Hf3PtSe8 in P1, ε_biax = -1% in the (001) plane
functional: rev-vdW-DF2
energy difference ΔE with respect to the unstrained lattice: 1.325 meV per atom
mean in-plane normal stress in the tension-positive convention: -0.847 GPa

ordered Si0.5Ge0.5 in P-4m2, under biaxial strain of +1.5% in the (100) plane, other dimensions fixed
functional: Tersoff (force field)
energy difference ΔE with respect to the unstrained lattice: 6.139 meV per atom
mean in-plane normal stress in the tension-positive convention: 2.983 GPa

Tl4MnSnF12 in R-3m, ε_biax = +1% in the (0001) plane
functional: MACE-MPA-0 (machine-learned potential)
energy difference ΔE with respect to the unstrained lattice: 0.338 meV per atom
mean in-plane normal stress in the tension-positive convention: 0.260 GPa

tantalum phosphide in I41md, under biaxial strain of +3% in the (100) plane, other dimensions fixed
functional: DFT (PBEsol)
energy difference ΔE with respect to the unstrained lattice: 38.52 meV per atom
mean in-plane normal stress in the tension-positive convention: 12.65 GPa

wurtzite germanium carbide, ε_biax = -0.75% in the (0001) plane
functional: GFN1-xTB (tight binding)
energy difference ΔE with respect to the unstrained lattice: 1.747 meV per atom
mean in-plane normal stress in the tension-positive convention: -3.030 GPa

anatase titanium dioxide, -1.5% [100] uniaxial strain, lateral dimensions fixed
functional: GFN1-xTB (tight binding)
energy difference ΔE with respect to the unstrained lattice: 1.646 meV per atom
uniaxial stress (tension positive): -3.585 GPa

Sn2WMoS8 in P3m1, uniaxial strain ε = -1.5% along [1-100]
functional: r²SCAN+D3(BJ)
remark: doubtful: the cells may differ in a second way, such as a distortion that only some of them made, so their differences needn't come from the stated change
energy difference ΔE with respect to the unstrained lattice: 2.146 meV per atom

In5Te6 in C2/m, ε_biax = -4.5% in the (010) plane
functional: PET-OMAD-S (machine-learned potential)
energy difference ΔE with respect to the unstrained lattice: 26.16 meV per atom
mean in-plane normal stress in the tension-positive convention: -3.279 GPa

GeO2 in C2/m, +1% uniaxial strain along [001], other dimensions held
functional: DFT (PBEsol)
energy difference ΔE with respect to the unstrained lattice: 0.245 meV per atom
uniaxial stress (tension positive): 0.365 GPa

Hf2SnS5Se in P3m1, ε_biax = +1.5% in the (0001) plane
functional: PET-OMat-S+D3(BJ) (machine-learned potential)
energy difference ΔE with respect to the unstrained lattice: 5.010 meV per atom
mean in-plane normal stress in the tension-positive convention: 2.318 GPa

URuB4 in Cmmm, +3% [001] uniaxial strain, lateral dimensions fixed
functional: MACE-MPA-0 (machine-learned potential)
energy difference ΔE with respect to the unstrained lattice: 12.76 meV per atom
uniaxial stress (tension positive): 13.78 GPa

NbCr3Al2C2 in P3m1, ε_biax = -2% in the (0001) plane
functional: DFT (PBEsol)
energy difference ΔE with respect to the unstrained lattice: 11.47 meV per atom
mean in-plane normal stress in the tension-positive convention: -8.001 GPa

GaAl3N2As2 in Cm, -1% biaxial strain in the (010) plane
functional: PET-MAD-S 1.6 (machine-learned potential)
energy difference ΔE with respect to the unstrained lattice: 2.095 meV per atom
mean in-plane normal stress in the tension-positive convention: -2.135 GPa

In5Ga2PSb6 in R3m, ε_biax = -1% in the (0001) plane
functional: MACE-MPA-0+D3(BJ) (machine-learned potential)
energy difference ΔE with respect to the unstrained lattice: 1.826 meV per atom
mean in-plane normal stress in the tension-positive convention: -0.933 GPa

In3AlN3As in Pm, -2.4% biaxial strain in the (100) plane
functional: DFT (LDA)
energy difference ΔE with respect to the unstrained lattice: 14.49 meV per atom

Mg2YSbO6 in R3, [0001], [1-100] shear strain component = +1.2%
functional: PET-MAD-S 1.6 (machine-learned potential)
energy difference ΔE with respect to the unstrained lattice: 0.457 meV per atom
shear stress τ: 1.059 GPa

HfWO5 in C2/m, -0.5% uniaxial strain along [001]
functional: DFT (r2SCAN)
energy difference ΔE with respect to the unstrained lattice: 0.167 meV per atom
uniaxial stress (tension positive): -0.741 GPa

8H-ZnS in P63mc, -1.2% biaxial strain in the (11-20) plane
functional: MACE-MPA-0 (machine-learned potential)
energy difference ΔE with respect to the unstrained lattice: 2.231 meV per atom
mean in-plane normal stress in the tension-positive convention: -1.478 GPa

chalcopyrite AgInSe2 in I-42d, +1% biaxial strain in the (110) plane
functional: DFT (r2SCAN)
energy difference ΔE with respect to the unstrained lattice: 1.225 meV per atom
mean in-plane normal stress in the tension-positive convention: 0.719 GPa

LaYAl2O6 in Imm2, uniaxial strain ε = -0.8% along [100]
functional: PET-OMat-S (machine-learned potential)
energy difference ΔE with respect to the unstrained lattice: 0.689 meV per atom
uniaxial stress (tension positive): -2.542 GPa

La2STeH2 in P-3m1, uniaxial strain ε = +2% along [1-100]
functional: DFT (PBEsol)
energy difference ΔE with respect to the unstrained lattice: 2.939 meV per atom
uniaxial stress (tension positive): 2.397 GPa

FePt3 in I4/mmm, ε_biax = -1.5% in the (001) plane
functional: PET-OMat-S (machine-learned potential)
energy difference ΔE with respect to the unstrained lattice: 4.994 meV per atom
mean in-plane normal stress in the tension-positive convention: -3.686 GPa

FeIr8 in I4/mmm, +1% biaxial strain in the (001) plane
functional: SevenNet-0 (machine-learned potential)
energy difference ΔE with respect to the unstrained lattice: 1.935 meV per atom
mean in-plane normal stress in the tension-positive convention: 2.103 GPa

HfTa2C in Cmmm, +3% [100] uniaxial strain, lateral dimensions fixed
functional: PET-MAD-S 1.6 (machine-learned potential)
energy difference ΔE with respect to the unstrained lattice: 12.63 meV per atom
uniaxial stress (tension positive): 8.168 GPa